Simulation summary

MgSn2S3 (space group Immm) was studied in B1WC, where its computed minimum direct band gap equals 1.252 eV.
Within BLYP, Mg3ZnSn2O8 (space group R-3m) is found to have a computed minimum direct band gap of 1.474 eV.
Within DD-r²SCANH, LiMgBO3 (space group P-1) is found to have a computed minimum direct band gap of 9.291 eV.
Within vdW-DF3-opt1, stannite-type Ag2ZnSnS4 (biaxially strained by -1% in the (110) plane) (remark: doubtful: the gap is so narrow that the bands may be crossed or inverted) is found to have a computed minimum direct band gap of 0.071 eV.